1. AsF5 (space group Pmmn): r²SCAN+D4 computed Eg 5.94 eV
2. tetragonal K3Cu4F12 (space group P4/mmm, No. 123): r²SCAN mean atomic volume 13.0 A^3/atom
3. B2SeS2 (space group P21/m): r²SCAN+rVV10 ΔEf -0.35 eV atom⁻¹
4. Ga(OH)F2 (space group C2/c): HSE06 computed Eg 5.91 eV
5. orthorhombic CaMgAl (space group Imma, No. 74), non-spin-polarized: r²SCAN computed Eg 0.00 eV
6. tetragonal AgIn2AsTe2 (space group I-4m2, No. 119): r²SCAN+rVV10 crystallographic density Dx 5.85 g/cc, energy relative to competing phases 12 meV atom⁻¹, cohesive energy Ec 3.08 eV atom⁻¹
7. Th4Pa3Tc3 (space group P63mc): r²SCAN mean atomic volume 25.5 A^3/atom
8. UHS (space group P63/mmc): PBE ΔEf -1.04 eV atom⁻¹
9. tetragonal URhPtAlSi (space group P4/nmm, No. 129): r²SCAN ΔEf -1.01 eV atom⁻¹
10. monoclinic KCr(SeO4)2 (space group C2/m, No. 12): r²SCAN crystallographic density Dx 3.57 g/cc, energy relative to competing phases -16 meV atom⁻¹, cohesive energy Ec 3.99 eV atom⁻¹
11. trigonal Li2MnO2 (space group P-3m1, No. 164): PBE site magnetic moment (max.) 4.11 μ_B, magnetic polarization J 0.00 T, energetic preference for ferromagnetism over the lowest-lying alternative ordering -66 meV per magnetic atom
12. orthorhombic CsRbCuSb (space group Ama2, No. 40): r²SCAN+rVV10 ΔEf -0.39 eV atom⁻¹
13. orthorhombic Cs3FeO4 (space group Cmm2, No. 35): r²SCAN+U (remark: the magnetic order is undecided) total magnetic moment per atom 0.38 Bohr magnetons per atom
14. CeIr2Sn2 (space group P4/nmm): r²SCAN Young's modulus of elasticity 100 GPa
15. Na6Mg7 (space group P6/mmm), no spin: r²SCAN mean atomic volume 29.4 A^3/atom
16. monoclinic Na2CrTiO4 (space group C2/m, No. 12): r²SCAN+U (remark: the magnetic order is undecided) total magnetic moment per atom 0.25 Bohr magnetons per atom
17. monoclinic Ba4Fe4O9 (space group P2/m, No. 10): r²SCAN+U crystallographic density Dx 5.75 g/cc
18. rhombohedral Sr3La2W2O12 (space group R-3, No. 148): HSE06 computed minimum direct band gap 4.78 eV
19. tetragonal Ba2CrCd2Sb2O2 (space group I4/mmm, No. 139): r²SCAN mean atomic volume 23.0 A^3/atom
20. K2MgCdBr6 (space group Pmn21), gap: G0W0, wavelength: 589, thickness: 500: r²SCAN with independent particles and G0W0's gap spread of the absorption onset energy E_onset between polarisations 0.29 eV, abs. coeff. (589 nm) 0.00 per μm, IPA optical dielectric constant 3.02, Abbe coefficient 44.0
21. tetragonal Pd5SnP (space group P4/mmm, No. 123): r²SCAN crystallographic density Dx 10.37 g/cc, energy relative to competing phases -35 meV atom⁻¹, cohesive energy Ec 4.43 eV atom⁻¹, N(EF) 0.44 per eV per atom
22. cubic Hf3Pt (space group Pm-3n, No. 223): r²SCAN total magnetic moment per atom 0.00 Bohr magnetons per atom
23. triclinic Fe3Al2Ge3 (space group P-1, No. 2): r²SCAN mean atomic volume 13.3 A^3/atom
24. tetragonal PaRu2Os2B4 (space group P4_2, No. 77): r²SCAN crystallographic density Dx 12.75 g/cc, energy relative to competing phases 38 meV atom⁻¹, cohesive energy Ec 7.12 eV atom⁻¹, N(EF) 0.39 per eV per atom